[HSE] N dangling bond (backed by two Si) near the interface of SiO2 on Si3N4 (model 2), at a depth of 1.2 Å in amorphous Si3N4 from interface 2 (remark: one site in one model; the glass itself may hold the carrier; this method missed its lab check): (+1/0) charge transition level above the a-Si3N4 VBM = 0.11 eV